DFT results

Calculations on SnB12H12 (C2/c) with r2SCAN yield an electron density of states mass of 2.7 m_e, an effective density of conduction states at 300 K of 1.1e+20 per cm³, a distance to the next conduction band of 0.11 eV, a hole mass of 2.2 m_e, a hole density of states mass of 3.5 m_e and an effective density of valence states at 300 K of 1.7e+20 per cm³.